an antiparallel bilayer of boron phosphide in Ab Cb stacking (site order: bottom to top, uppercase = anion) was studied in HSE06-D3(BJ) on r2SCAN+rVV10 geometries (remark: not checked against measurements; sensitive to the layer spacing, which this method didn't relax), where its energy relative to Ab Ba stacking equals -54.73 meV per unit cell.